Calculated properties

r²SCAN on HSE06 geometries predicts that the La_Zr–Cl_O center in monoclinic ZrO2 (charge -1, spin 1/2, on the O site with 3 Zr at a mean 2.09 Å, about C1 symmetry, nucleus: Zr with 7 O at 2.05 to 2.28 Å, 5.57 Å from the atom with the most spin) (remark: hardly checked against measurements for such a metal; the orbital term is left out, and may be large; the isotropic part lacks core polarization; in a test radical the isotropic part was over 25% off the all-electron value) has a Zr-91 spin-dipolar hyperfine constant A_dip (A∥ = A_iso + 2A_dip) of 0.34 MHz.
PBEsol on HSE06 geometries gives the Cr_Ti defect in anatase TiO2 (charge 0, spin 1, about C2v symmetry, nucleus: Ti with 6 O at 1.94 to 1.98 Å, 3.75 Å from the atom with the most spin, mean of 2 alike) a net spin within the atom's Voronoi cell of 0.013 electrons.
LAK on r²SCAN geometries gives an O atom (bonded to 1 Ga and 2 Zn; 3.26 Å from the defect) at an O vacancy with one H 2.4 Å away (charge -1; as H on metal; the missing O was bonded to 2 Ga and 1 Zn; the metals nearest to the vacant site are Ga at 1.5 Å, Zn at 1.7 Å, Ga at 2.1 Å, Ga at 2.6 Å and Ga at 2.9 Å) in amorphous Ga-Zn oxide (Ga:Zn = 5:1) (remark: such values missed their lab check; a learned potential made the glass; metals trap two of the electrons) a ¹⁷O C_Q of 4.66 MHz.
PBEsol on r²SCAN+rVV10 geometries gives a t-HfO2 (101) slab in vacuum (P42/nmc, 6 cation layers) (3.6 × 3.6 × 5.2 Å cell setting, adsorbate-free, 1 Hf-site Ba dopant(s) and 1 vacant O site(s) per 45 Å² cell, dopants at mid-thickness) (remark: not checked against measurements; includes the doped film's leaving its phase) a solution energy per Ba, taking up rock-salt BaO and giving off monoclinic HfO2 of -0.086 eV per Ba and a magnitude of the doping-induced change in the vacuum-level step of 0.44 eV.
PW6B95-D3(BJ)//ωB97X-D3(BJ) predicts that the gas-phase abstraction WOF4 + SiCl3 → WOF3 + SiCl3F (remark: the same calculation in ωB97M-V missed its lab check on transition metals' reaction enthalpies; strong spin-orbit coupling is left out) has a 298 K reaction enthalpy of -99.7 kJ/mol.
DFT (LDA) gives anatase TiO2 with 3 B for Ti and 1 interstitial B in 16 formula units (lowest arrangement found, stress-free, space group P1, the ideal anatase cell's axes a ≤ b) (remark: the same calculation in PBEsol on the r2SCAN+rVV10 structure missed its lab check) an electronic contribution to the permittivity along a of 5.77, an ε∞ along b of 5.43 and a high-frequency relative permittivity parallel to the c axis of 5.58.
DFT-r2SCAN gives the He_i defect in NiSi2 [Fm-3m, No. 225] (lowest-energy site, He coordinated by 8 Si and 6 Ni) a shortest He-Si interatomic distance of 2.37 Å, a shortest He-Ni interatomic distance of 2.71 Å and a separation of the helium atom from the closest ideal He-neighboring silicon lattice site of 2.33 Å.
r²SCAN+rVV10 on rescaled r²SCAN geometries gives F trapped at a vacancy of Ti in TiC [Fm-3m] (F next to 5 Ti and 2 C, host C displaced off the lattice sites) (remark: not checked against measurements; the lone vacancy reconstructs, with host C displaced off the lattice sites) a binding energy of interstitial fluorine to the vacancy excluding ZPE (positive for attraction) of 4.04 eV and an Eb(F–vacancy) for interstitial F (positive = bound, incl. r²SCAN ZPE) of 4.04 eV.
DFT-HSE06 gives the Al_Hf–Al_Hf center in monoclinic HfO2 (N↑ − N↓ equivalent to 1 μB at q = -1 and 0 μB at q = -2, higher-lying local minimum at q = -2) (remark: one charge is never the lowest (negative U); such energies were too low in their lab check) a photon energy of vertical emission on electron capture at charge -1, if radiative of 2.51 eV.
DFT-r2SCAN gives an In atom (bonded to 5 O; to 6 O without the defect; 3.09 Å from the defect) at interstitial H (charge -1; as a hydroxyl; nearest metals Ga at 2.3 Å, Ga at 2.5 Å, In at 2.6 Å, In at 3.1 Å and In at 3.2 Å) in amorphous In-Ga-Zn oxide (In:Ga:Zn = 3:2:1) (remark: not checked against measurements; a learned potential made the glass; metals trap two of the electrons, and in HSE06 such forms are almost never as stable as charge +1; includes a lasting rearrangement of the glass; without the cell's charged background, about 0.2 eV higher per unit of positive charge; with the core hole its sign may differ) an initial-state chemical shift of the In 1s binding energy from its mean in the defect-free film of 0.08 eV and a ΔEB(In 1s, initial state) with respect to the same site in the defect-free cell of -0.14 eV.
PBEsol on r²SCAN+rVV10 geometries predicts that a free-standing (101) film of 6 cation layers cut from tetragonal (P42/nmc) Hf0.5Zr0.5O2 (indexed on a 3.6 × 3.6 × 5.2 Å cell, Hf and Zr in alternate planes, with 2 H2O taken up on each face, doped with 1 Ge for Hf per 45 Å² cell, dopants in the outermost cation layer at the face with the higher vacuum level before doping) (remark: not checked against measurements) has a solution energy E_sol of Ge from rutile-type GeO2, with release of monoclinic HfO2 of -0.079 eV per Ge.
ωB97X-D3(BJ) predicts that the reactant complex of the gas-phase oxidative addition RuCl4 + H2O → RuH(OH)Cl4 (singlet) (remark: a ground state's spin is unsure) has a relative entropy at 298 K and 1 bar (vs. separated reactants) of -134.4 J/(mol K).
DFT-HSE06 predicts that interstitial Ga near the interface of amorphous Al2O3 on amorphous InGa3Zn2O8 (1.8 Å into the amorphous InGa3Zn2O8 from interface 1, bonded to 4 O at charge +3, bonded to 3 O + 1 Zn at charge +1) (remark: one site in one model; shallow levels aren't counted; includes a wider rearrangement of the stack; its depth differs with its charge) has a most stable defect charge state with the Fermi energy at the amorphous InGa3Zn2O8 valence-band edge of 3 e and a defect charge state with the Fermi level at the conduction band edge of amorphous InGa3Zn2O8 of 1 e.
HSE06 on r²SCAN+rVV10 geometries predicts that the NbOI2-type NbOClBr monolayer with Cl-bridged metal dimers (Cl and Br alternating on the bridges) (uniform P reversal, clamped lattice) (remark: not checked against measurements; not at this method's own saddle) has a polarisation switching barrier of 38.61 meV per 8-atom cell.
PBE0-D3(BJ) on r²SCAN+rVV10 geometries predicts that the reaction Si-N + HBr → Si-Br + H-N of one molecule with one Si-N bond in vitreous Si4O5N2 (single representative site, d(Si–N) = 1.73 Å, attacked Si coordination: 2 O + 2 N, leaving N coordination: 3 Si, ∠Si–N–Si = 123° and 125° to the breaking bond) (remark: not checked against measurements; a learned potential made the glass) has a relative energy ΔE of the reactant complex (free gas + empty glass = 0) of 0.77 eV.
PBEsol on HSE06 geometries predicts that the V_P–S_P center in zinc-blende InP (charge +1, spin 1/2, about C1 symmetry, nucleus: P with 4 In at 2.54 to 2.56 Å, 2.56 Å from the atom with the most spin) (remark: this charge is never the stable one) has a net spin within the atom's Voronoi cell of 0.073 electrons.